DFT results

Within optB88-vdW, tetragonal Bi2Rb2Sc2Te in I4/mmm, #139 (at the lattice parameters of Rb2Sc2Bi2Se) is found to have a N(E) within ~0.2 eV of E_F of 0.239 states/eV per atom.
tetragonal Au3Cd in I4/mmm, #139 (under uniaxial strain of +1% in the [110] direction) was studied in r2SCAN, where its N(E) within ~0.2 eV of E_F equals 0.275 states/eV per atom, its Fermi velocity averaged over the Fermi surface equals 13.93 10⁵ m/s, its energy relative to the unstrained structure equals 0.413 meV/atom and its σ (uniaxial, tension positive) equals 0.606 GPa.